[collision-limit rate theory on r²SCAN-D4//ωB97X-D3(BJ)] bimolecular gas-phase exchange HfH3(CH3O) + BH3 → HfH4 + BH2OCH3 (remark: not checked against measurements; no saddle was found, and the real rate may be far lower; the pair may be trapped as a complex): log10 rate constant (upper bound, cm3 molecule-1 s-1, 100 °C, high-P limit) = -19.7, log10 rate constant (upper bound, cm3 molecule-1 s-1, 200 °C, high-P limit) = -17.5, log10 rate constant (upper bound, cm3 molecule-1 s-1, 300 °C, high-P limit) = -16.1, log10 rate constant (upper bound, cm3 molecule-1 s-1, 400 °C, high-P limit) = -15.1
[collision-limit rate theory on r²SCAN-D4//ωB97X-D3(BJ)] the gas-phase protolysis Ti(NH2)2F2 + NH3 → Ti(NH2)3F + HF (remark: the same calculation in ωB97M-V missed its lab check on rates; no saddle was found, and the real rate may be far lower): log10 rate constant (upper bound, cm3 molecule-1 s-1, 100 °C, high-P limit) = -25.4, log10 rate constant (upper bound, cm3 molecule-1 s-1, 200 °C, high-P limit) = -22.0, log10 rate constant (upper bound, cm3 molecule-1 s-1, 300 °C, high-P limit) = -19.8, log10 rate constant (upper bound, cm3 molecule-1 s-1, 400 °C, high-P limit) = -18.2
[collision-limit rate theory on PBE0-D3(BJ)//ωB97X-D3(BJ)] bimolecular gas-phase exchange NiCl2 + Zn(C2H5)2 → Ni(C2H5)Cl + Zn(C2H5)Cl (remark: not checked against measurements; no saddle was found, and the real rate may be far lower; one step's saddle wasn't found in DFT; needs a change of spin, so may be far slower; the pair may be trapped as a complex): upper limit on log10 of the high-pressure limiting rate coefficient in cm³ molecule⁻¹ s⁻¹ for the singlet channel at 100 °C = -9.6, upper limit on log10 of the high-pressure limiting rate coefficient in cm³ molecule⁻¹ s⁻¹ for the singlet channel at 200 °C = -9.5, upper limit on log10 of the high-pressure limiting rate coefficient in cm³ molecule⁻¹ s⁻¹ for the singlet channel at 300 °C = -9.5, upper limit on log10 of the high-pressure limiting rate coefficient in cm³ molecule⁻¹ s⁻¹ for the singlet channel at 400 °C = -9.5
[collision-limit rate theory on CCSD(T)//ωB97X-D3(BJ)] the gas-phase ligand exchange CuCl + Ga(CH3)3 → Cu(CH3) + Ga(CH3)2Cl (remark: not checked against measurements; no saddle was found, and the real rate may be far lower; the pair may be trapped as a complex): log10 rate constant (upper bound, cm3 molecule-1 s-1, 100 °C, high-P limit) = -9.5, log10 rate constant (upper bound, cm3 molecule-1 s-1, 200 °C, high-P limit) = -9.5, log10 rate constant (upper bound, cm3 molecule-1 s-1, 300 °C, high-P limit) = -9.5, log10 rate constant (upper bound, cm3 molecule-1 s-1, 400 °C, high-P limit) = -9.5
[collision-limit rate theory on CCSD(T)//ωB97X-D3(BJ)] the gas-phase insertion HfF4 + GeH2 → Hf(GeH2F)F3 (remark: the same calculation in ωB97M-V missed its lab check on rates; no saddle was found, and the real rate may be far lower; may be far slower at low pressure; the bond is only partly broken in the product): log10 rate constant (upper bound, cm3 molecule-1 s-1, 100 °C, high-P limit) = -9.5, log10 rate constant (upper bound, cm3 molecule-1 s-1, 200 °C, high-P limit) = -9.5, log10 rate constant (upper bound, cm3 molecule-1 s-1, 300 °C, high-P limit) = -9.5, log10 rate constant (upper bound, cm3 molecule-1 s-1, 400 °C, high-P limit) = -9.5
[collision-limit rate theory on ωB97M-V//ωB97X-D3(BJ)] the gas-phase protolysis CoCl2 + H2O2 → Co(OOH)Cl + HCl (remark: this method missed its lab check on rates; no saddle was found, and the real rate may be far lower): log10 rate constant (upper bound, cm3 molecule-1 s-1, 100 °C, high-P limit) = -16.0, log10 rate constant (upper bound, cm3 molecule-1 s-1, 200 °C, high-P limit) = -14.4, log10 rate constant (upper bound, cm3 molecule-1 s-1, 300 °C, high-P limit) = -13.4, log10 rate constant (upper bound, cm3 molecule-1 s-1, 400 °C, high-P limit) = -12.7
[collision-limit rate theory on r²SCAN-D4//ωB97X-D3(BJ)] bimolecular gas-phase exchange TiH2I2 + SiH4 → TiH3I + SiH3I (remark: not checked against measurements; no saddle was found, and the real rate may be far lower; the pair may lose H2 instead): log10 rate constant (upper bound, cm3 molecule-1 s-1, 100 °C, high-P limit) = -27.2, log10 rate constant (upper bound, cm3 molecule-1 s-1, 200 °C, high-P limit) = -23.2, log10 rate constant (upper bound, cm3 molecule-1 s-1, 300 °C, high-P limit) = -20.6, log10 rate constant (upper bound, cm3 molecule-1 s-1, 400 °C, high-P limit) = -18.8
[collision-limit rate theory on r²SCAN-D4//ωB97X-D3(BJ)] gas-phase ligand exchange Ni(tmeda)Cl2 + Al(C2H5)3 → Ni(tmeda)(C2H5)Cl + Al(C2H5)2Cl, tmeda: tetramethylethylenediamine (remark: not checked against measurements; no saddle was found, and the real rate may be far lower; a ground state's spin is unsure): log10 rate constant (upper bound, cm3 molecule-1 s-1, 100 °C, high-P limit) = -11.7, log10 rate constant (upper bound, cm3 molecule-1 s-1, 200 °C, high-P limit) = -11.2, log10 rate constant (upper bound, cm3 molecule-1 s-1, 300 °C, high-P limit) = -10.8, log10 rate constant (upper bound, cm3 molecule-1 s-1, 400 °C, high-P limit) = -10.5